Simulation summary

- amorphous InGaZnO4, O atom (neighbours Ga at 1.82 Å (which has 3 O), Ga at 1.96 Å (5 O), In at 2.14 Å (6 O); 3.2 Å from the defect) at an O vacancy (charge +1; the missing O was bonded to 2 In and 1 Ga; nearest metals Ga at 1.9 Å, In at 2.1 Å, In at 3.0 Å, Ga at 3.7 Å and Ga at 3.7 Å): HSE06 on r2SCAN geometries (remark: a learned potential made the glass; it may ionize in a larger cell; this form is never the stable one in HSE06) net s spin on the atom (in its PAW sphere) 0.005 electrons, net p spin on the atom (in its PAW sphere) 0.033 electrons